Calculated properties

Compound & Symmetry & Case & Method & Remark & Result \\
\hline
the gas-phase reaction BiEtCl2 → BiCl2 + Et & - & - & PBE0-D3(BJ) & not checked against measurements & bond dissociation enthalpy at 298 K 195.1 kJ/mol; reaction entropy at 298 K and 1 bar 186 J/(mol K) \\
gaseous SnMe3(CH2tBu) & - & name: trimethyl(neopentyl)tin & ωB97M-V//ωB97X-D3(BJ) & - & C 2p share of the orbital emptied by vertical ionization 70 %; Sn 5p share of the orbital emptied by vertical ionization 17 %; H 1s share of the orbital emptied by vertical ionization 8 %; root-mean-square radius of the orbital emptied by vertical ionization 2.1 Å \\
bare W(110) vs. amorphous Si3N4 (4.3 nm⁻² NH2, 4.3 nm⁻² NH) & - & initial uptake of tetrakis(dimethylamido)hafnium after the inhibitor trimethylamine (100 Pa; a full layer wherever it stays), precursor at 10 Pa & transition-state theory on optB88-vdW//r2SCAN+rVV10 (no better than guessing on published processes) & r2SCAN+rVV10 missed its lab check on sticking probabilities; first steps on ideal surfaces, not a film's selectivity; one patch of a glass that a learned potential made; the slab has a lower form; this approach missed its lab check on selectivity; uptake on W(110) may be too high & log10 of the uptake rate on W(110) over that on Si3N4 (150 °C) -12.4; log10 of the uptake rate on W(110) over that on Si3N4 (250 °C) -10.4; log10 of the uptake rate on W(110) over that on Si3N4 (350 °C) -8.7 \\
a-InGaZnO (In:Ga:Zn = 1:1:2) & - & O atom (bonded to 1 In, 1 Ga and 1 Zn; 2.96 Å from the defect) at an O vacancy holding one H (charge +1; as H on metal; the missing O was bonded to 1 In, 1 Ga and 2 Zn; nearest metals In at 2.0 Å, Zn at 2.3 Å, Zn at 2.4 Å, Ga at 2.7 Å and Zn at 3.5 Å) & r2SCAN & such values missed their lab check; a learned potential made the glass; includes a lasting rearrangement of the glass & quadrupole coupling C_Q of ¹⁷O 3.28 MHz; field-gradient asymmetry η 0.84 \\
V_O with added S near the a-Al2O3/a-InGaZn4O7 interface & - & 0.1 Å into the amorphous Al2O3 from interface 1 & HISS & one site in one model; a nearby site is lower; a lower state of another sort isn't counted; a lower structure may be missing; the defect moves or rebonds away from this site; its depth differs with its charge; not checked against measurements & passivation reaction energy (negative if exothermic) exchanging atoms with orthorhombic S8 (Fermi level at mid-gap of amorphous InGaZn4O7) 0.29 eV; passivation reaction energy (negative if exothermic) from H2S, releasing H2 (Fermi level at mid-gap of amorphous InGaZn4O7) 0.79 eV \\
clean RuAl(110) & - & C atom (bonded to 3 H and Si; one of 3 alike) of intact adsorbed SiMe3(OMe), coverage 1.00 per nm² & RPBE ΔSCF on r2SCAN+rVV10 geometries & its lab check passed, but had no case like this; at best metastable, as a reacted form is lower; the hole is probably overscreened in this small cell; a charge-transfer final state, so the main line may lie higher & core-level C 1s binding energy (from the Fermi level, calibrated to one measured line) 285.21 eV \\
OH-containing amorphous SiO2 (OH/Si molar ratio 1/6, cell composition Si36O75H6) & - & reaction Si-OH + H2 → Si-H + H2O of one molecule with one Si-OH bond, mean over 3 typical bonds & r2SCAN+rVV10 & barely checked against measurements; the glass is a bond-switching model; probably about 0.2 eV too low, to judge by coupled cluster on molecules & transition-state energy (relative to the free gas and the empty glass) 2.31 eV; activation barrier (from the molecule's lowest state beside the bond) 2.29 eV \\
β-Ga2O3 (C2/m) with Cl on 1.67% of the O sites (9.5×10²⁰ cm⁻³) & - & periodic array of neutral dopants, site beside 3 Ga (1 of them tetrahedral), at the undoped r2SCAN lattice, no spin-orbit coupling & r2SCAN & the same calculation in HSE06 missed its lab check & optical effective mass along a (undoped host with as many electrons in rigid bands) 0.436 m_e; optical effective mass along b (undoped host with as many electrons in rigid bands) 0.424 m_e; optical effective mass normal to a and b (undoped host with as many electrons in rigid bands) 0.417 m_e \\
a-InGaZnO (In:Ga:Zn = 1:3:2) & - & O atom (neighbours Ga at 1.87 Å (which has 4 O), Ga at 1.95 Å (5 O), In at 2.25 Å (5 O); H at 2.21 Å; 2.21 Å from the defect) at interstitial H (charge 0; as H on metal; nearest metals Zn at 1.9 Å, In at 2.2 Å, Ga at 2.2 Å, Ga at 3.1 Å and Ga at 3.3 Å) & r2SCAN & a learned potential made the glass; the structure isn't a minimum in HSE06; this form is never the stable one in HSE06 & isotropic ¹⁷O hyperfine coupling -42.7 MHz; principal ¹⁷O hyperfine value (smallest in size) -19.6 MHz; principal ¹⁷O hyperfine value (middle in size) -19.9 MHz; principal ¹⁷O hyperfine value (largest in size) -88.6 MHz \\
Si3Ge:P (host space group P-4m2, [P] = 7.5×10²⁰ cm⁻³, 2.08% of Si sites) & - & ordered alloy, periodic array of neutral dopants, site beside 4 Si, at the undoped r2SCAN lattice, site symmetry -42m, no spin-orbit coupling & LAK on r2SCAN geometries & the same calculation in HSE06 missed its lab check; another form is close in energy, and other methods may prefer it & optical effective mass (undoped host with as many electrons in rigid bands) 0.456 m_e; unscreened plasma energy (undoped host with as many electrons in rigid bands) 1.51 eV \\
interstitial carbon at the (011) twin boundary in C54 TiSi2 & - & one solute atom per 1.13 nm², with a the shortest axis and c the longest & PBEsol & not checked against measurements & segregation energy from an interstitial site in bulk TiSi2 (negative if bound) (most stable site) -0.17 eV \\
H-covered Si(001)-2×1, with one C atom just under the site & - & reaction H* + H* → H2(g) (recombinative desorption) at neighbouring atoms of two dimers in one row (Si-H and Si-H), 2.36 nm² cell & ωB97M-V//r2SCAN+rVV10 & r2SCAN+rVV10 missed its lab check on barriers & activation barrier 3.29 eV; reverse barrier (from the adsorbed products) 0.57 eV \\
amorphous Si3N4 terminated with 4.3 F atoms and 4.3 NH groups per nm² & - & etch step (*N)3SiF + HF(g) + H2O(g) → (*N)2SiF2 + *NH + H2O(g) (HF breaking the Si-N back bond, with H2O as the proton's relay), at the Si that starts bonded to F at 1.58, N at 1.73, N at 1.77 and N at 1.80 Å, whose 1.77 Å bond breaks, 1.16 nm² cell & r2SCAN+rVV10 & its edge-sharing tetrahedra may be unusually reactive; one patch of a glass that a learned potential made; one site of one small amorphous model; the surface is metastable, as it has a lower form & length of the new Si-F bond in the product 1.59 Å; length of the new N-H bond in the product 1.01 Å \\
ion-pair production in the gas phase (e + RhF3 → RhF2⁺ + F⁻ + e) & - & - & CCSD(T)//ωB97X-D3(BJ) & not checked against measurements & thermochemical threshold energy at 0 K 9.99 eV \\
the reaction Mo(NH3)Cl3* → Mo(NH3)Cl2* + Cl* on Mo/N-terminated β-Mo2N(001) & - & - & optB88-vdW//rev-vdW-DF2 & the same calculation in rev-vdW-DF2 missed its lab check & activation barrier from the adsorbed reactant 0.02 eV \\
InGaZnO4 & #10 & Ga_i, Ga and Zn ordered in rows, charge +2, spin 1/2, about Cs symmetry, nucleus: O with 1 Ga at 1.91 Å, 1 Zn at 2.08 Å and 2 In at 2.22 Å, 2.96 Å from the atom with the most spin, mean of 2 alike & r2SCAN on HSE06 geometries & this charge is never the stable one; in a test radical the isotropic part was over 25% off the all-electron value & isotropic ¹⁷O hyperfine coupling a -84.6 MHz; axial ¹⁷O hyperfine coupling b (A∥ = a + 2b) -11.6 MHz \\
Ir/F/Ir sandwich with fcc (111) leads and an F coverage of 6.9 atoms/nm² & - & listed from the bottom up, close-packed rows parallel, the two leads aligned & r2SCAN + Landauer transport & this method missed its lab check on sharp joins of pure metals; an idealized interface; a lower structure may exist & specific resistance 0.820 fΩ m²; mean electron reflection probability 60.8 %; Landauer conductance per area 0.7421 ×10¹⁵ S/m² \\
wurtzite AlN & #186 & N_i-Ge_Al complex, in its lowest form at each charge & r2SCAN & not checked against measurements & relaxation volume (charge -2, Fermi level at the valence band top) 14.3 Å³; relaxation volume (charge -2, Fermi level at the conduction band bottom) 0.8 Å³; slope of the formation energy with tensile biaxial strain in the (001) plane (charge -2, Fermi level at the valence band top) -390 meV/%; slope of the formation energy with tensile strain under uniaxial stress along [100] (charge -2, Fermi level at the valence band top, minimum over orientations) -172 meV/%; slope of the formation energy with tensile strain under uniaxial stress along [100] (charge -2, Fermi level at the valence band top, maximum over orientations) -73 meV/% \\
neutral Ag atom interacting with a neutral Cs atom in vacuum & - & lowest electronic state found, relative to the separate atoms & scalar-relativistic CCSD(T) & not checked against measurements & interaction energy (1.6 Å apart) 22.50 eV; interaction energy (1.8 Å apart) 9.837 eV; interaction energy (2 Å apart) 4.038 eV; interaction energy (2.2 Å apart) 1.279 eV; interaction energy (2.4 Å apart) -0.120 eV; interaction energy (2.6 Å apart) -0.874 eV \\
a-InGaZnO (In:Ga:Zn = 3:1:2) & - & In atom (bonded to 5 O at 2.04 to 2.17 Å), defect-free, quenched sample 2 & r2SCAN & such values missed their lab check, which had only other elements; a learned potential made the glass & quadrupole coupling C_Q of ¹¹⁵In -183 MHz; field-gradient asymmetry η 0.43 \\
aqueous reaction between HF and Si(OH)2F-H that breaks the Si–H bond & - & 3 further explicit waters, etchant at 1 mol/L, associative path & LC-ωPBE-D3(BJ)/SMD//B3LYP-D4 & this method missed its lab check; the change with temperature is unreliable & log10 of the Eyring rate per bond in s⁻¹ (80 °C, 1 mol/L of etchant) 0.3 \\
gaseous CH3CH2CCCH2 & - & - & ωB97M-V//ωB97X-D3(BJ) & not checked against measurements & adiabatic ionization energy 7.68 eV \\
gas-phase dissociation AlH(NEt2) → AlH + NEt2 & - & - & CCSD(T)//ωB97X-D3(BJ) & not checked against measurements & bond dissociation energy at 0 K 2.45 eV \\
gaseous SF3Br & - & name: bromotrifluorosulfur & ωB97M-V without VV10//ωB97X-D3(BJ) & - & dipole moment 0.94 D \\